Within r2SCAN+rVV10, indium selenide chloride (InSeCl) [Pmmn, #59] (remark: or more) is found to have a hole mass in the heaviest direction of 50 mₑ.
Within r²SCAN, Ga2GeSe2 [P3m1, #156] is found to have a hole mass in the heaviest direction of 3.64 mₑ, a holes' distance to the next band at their edge of 0.00 eV, an electrons' least distance to the next band, among the states near their edge of 0.72 eV, a holes' least distance to the next band, among the states near their edge of 0.00 eV and a mean electron mass within the layers in r2SCAN of 0.13 mₑ.
Na2Tl2P2S6 [C2/m, #12] was studied in r2SCAN+rVV10, where its hole mass in the heaviest direction equals 3.54 mₑ, its holes' distance to the next band at their edge equals 0.47 eV, its least vertical distance from the electrons' band to the next, near its edge equals 0.95 eV and its holes' least distance to the next band, among the states near their edge equals 0.15 eV.
BPSe4 [I222] was studied in r²SCAN, where its hole mass in the heaviest direction equals 1.55 mₑ, its holes' distance to the next band at their edge equals 0.97 eV, its electrons' least distance to the next band, among the states near their edge equals 1.68 eV, its holes' least distance to the next band, among the states near their edge equals 0.48 eV and its limited density-of-states mass of the electrons in r2SCAN equals 0.84 mₑ.
Pb4Se3Cl2 [P-3m1] was studied in r2SCAN+rVV10, where its hole mass in the heaviest direction equals 5.00 mₑ, its holes' distance to the next band at their edge equals 0.68 eV, its electrons' least distance to the next band, among the states near their edge equals 0.67 eV, its holes' least distance to the next band, among the states near their edge equals 0.46 eV, its distance from the electrons' edge to the other spin's equals 0.00 eV and its distance from the holes' edge to the other spin's equals 0.00 eV.
Within r2SCAN+rVV10, CdZnP2S6 [C2, #5] is found to have a hole mass in the heaviest direction of 5.407 mₑ and a holes' distance to the next band at their edge of 0.62 eV.
Within r2SCAN+rVV10, Sb2AsS2 [C2/m, #12] is found to have a hole mass in the heaviest direction of 0.78 mₑ, a holes' distance to the next band at their edge of 0.62 eV, an electrons' least distance to the next band, among the states near their edge of 0.52 eV, a holes' least distance to the next band, among the states near their edge of 0.54 eV and a mean hole mass within the layers of 0.37 mₑ.
BiCuS2 [Pnma] was studied in r2SCAN+rVV10, where its hole mass in the heaviest direction equals 3.82 mₑ, its holes' distance to the next band at their edge equals 0.05 eV, its electrons' least distance to the next band, among the states near their edge equals 0.00 eV, its holes' least distance to the next band, among the states near their edge equals 0.00 eV and its greatest mass of either carrier in any direction equals 3.82 mₑ.
Within r²SCAN, orthorhombic samarium manganite is found to have a hole mass in the heaviest direction of 2.13 mₑ, a holes' distance to the next band at their edge of 0.62 eV, an electrons' least distance to the next band, among the states near their edge of 0.33 eV, a holes' least distance to the next band, among the states near their edge of 0.17 eV, a distance from the electrons' edge to the other spin's of 0.00 eV and a distance from the holes' edge to the other spin's of 0.00 eV.
Within r2SCAN+rVV10, chromium selenide bromide (CrSeBr) [Pmmn, #59] is found to have a hole mass in the heaviest direction of 4.84 mₑ, a holes' distance to the next band at their edge of 0.25 eV, an electrons' least distance to the next band, among the states near their edge of 0.00 eV and a holes' least distance to the next band, among the states near their edge of 0.14 eV.
Within r2SCAN+rVV10, LiMnAs [P4/nmm, #129] is found to have a hole mass in the heaviest direction of 3.00 mₑ, a holes' distance to the next band at their edge of 0.00 eV, an electrons' least distance to the next band, among the states near their edge of 0.00 eV and a holes' least distance to the next band, among the states near their edge of 0.00 eV.
LiMg4Sb3 [R-3m, #166] was studied in r2SCAN+rVV10, where its hole mass in the heaviest direction equals 1.36 mₑ, its holes' distance to the next band at their edge equals 0.31 eV, its electrons' least distance to the next band, among the states near their edge equals 0.00 eV, its holes' least distance to the next band, among the states near their edge equals 0.22 eV and its complexity factor of the electrons equals 7.4.
LiSrGaN2 [P2/m] was studied in r2SCAN+rVV10, where its hole mass in the heaviest direction equals 15.09 mₑ, its holes' distance to the next band at their edge equals 0.26 eV, its electrons' least distance to the next band, among the states near their edge equals 1.30 eV, its holes' least distance to the next band, among the states near their edge equals 0.17 eV, its distance from the electrons' edge to the other spin's equals 0.00 eV and its distance from the holes' edge to the other spin's equals 0.00 eV.
demicheleite-(Cl) (bismuth sulfochloride) [Pnma, #62] was studied in r²SCAN, where its hole mass in the heaviest direction equals 1.82 mₑ, its holes' distance to the next band at their edge equals 0.59 eV, its electrons' least distance to the next band, among the states near their edge equals 0.39 eV, its holes' least distance to the next band, among the states near their edge equals 0.30 eV and its limited density-of-states mass of the electrons in r2SCAN equals 1.14 mₑ.
Within r²SCAN, Pb2HfO4 [P21/c, #14] is found to have a hole mass in the heaviest direction of 6.30 mₑ, a holes' distance to the next band at their edge of 0.21 eV, an electrons' least distance to the next band, among the states near their edge of 0.51 eV and a holes' least distance to the next band, among the states near their edge of 0.10 eV.
Ba3Pb5S8 [P1, #1] was studied in r2SCAN+rVV10, where its hole mass in the heaviest direction equals 0.42 mₑ, its holes' distance to the next band at their edge equals 0.21 eV, its electrons' least distance to the next band, among the states near their edge equals 0.04 eV, its holes' least distance to the next band, among the states near their edge equals 0.15 eV, its distance from the electrons' edge to the other spin's equals 0.00 eV and its distance from the holes' edge to the other spin's equals 0.00 eV.
Cs2GaSbCl6 [Fm-3m, #225] was studied in r2SCAN+rVV10, where its hole mass in the heaviest direction equals 0.07 mₑ, its holes' distance to the next band at their edge equals 3.00 eV, its electrons' least distance to the next band, among the states near their edge equals 0.00 eV, its holes' least distance to the next band, among the states near their edge equals 3.00 eV, its greatest mass of either carrier in any direction equals 0.35 mₑ and its greater of the two carriers' density-of-states masses equals 0.98 mₑ.
Within r2SCAN+rVV10, SrCd2SbAs [P21/m, #11] is found to have a hole mass in the heaviest direction of 0.99 mₑ, a holes' distance to the next band at their edge of 0.18 eV, an electrons' least distance to the next band, among the states near their edge of 0.18 eV, a holes' least distance to the next band, among the states near their edge of 0.12 eV, a mean mass of the heavier carrier of 0.21 mₑ and a contrast between the electrons' and the holes' directions of 9.9.
Within r2SCAN+rVV10, GaGeSe [P63mc] is found to have a hole mass in the heaviest direction of 0.42 mₑ, a holes' distance to the next band at their edge of 0.03 eV, an electrons' least distance to the next band, among the states near their edge of 0.53 eV, a holes' least distance to the next band, among the states near their edge of 0.00 eV, a distance from the electrons' edge to the other spin's of 0.00 eV and a distance from the holes' edge to the other spin's of 0.00 eV.
Within r²SCAN, Li8ThO6 [R-3] is found to have a hole mass in the heaviest direction of 3.18 mₑ, a holes' distance to the next band at their edge of 0.27 eV, an electrons' least distance to the next band, among the states near their edge of 0.95 eV and a holes' least distance to the next band, among the states near their edge of 0.13 eV.
Within r2SCAN+rVV10, vanadium(III) oxybromide (VOBr) [Pmmn, #59] is found to have a hole mass in the heaviest direction of 33.44 mₑ, a holes' distance to the next band at their edge of 0.24 eV, an electrons' least distance to the next band, among the states near their edge of 0.03 eV and a holes' least distance to the next band, among the states near their edge of 0.00 eV.
CaSnN2 [P63/mmc, #194] was studied in r²SCAN, where its hole mass in the heaviest direction equals 3.00 mₑ, its holes' distance to the next band at their edge equals 0.17 eV, its electrons' least distance to the next band, among the states near their edge equals 0.51 eV and its holes' least distance to the next band, among the states near their edge equals 0.05 eV.
CsHgScI6 [F-43m] was studied in r2SCAN+rVV10, where its hole mass in the heaviest direction equals 1.21 mₑ, its holes' distance to the next band at their edge equals 0.00 eV, its electrons' least distance to the next band, among the states near their edge equals 1.79 eV and its holes' least distance to the next band, among the states near their edge equals 0.00 eV.
Within r²SCAN, cubic double perovskite BYNO is found to have a hole mass in the heaviest direction of 2.19 mₑ, a holes' distance to the next band at their edge of 0.00 eV, an electrons' least distance to the next band, among the states near their edge of 0.00 eV and a holes' least distance to the next band, among the states near their edge of 0.00 eV.